Simulation summary

Crystal & Symmetry & Functional & Volume [Å³ per atom] \\
\hline
orthorhombic Th4Ni3Pt & No. 38 & r2SCAN & 22.5 \\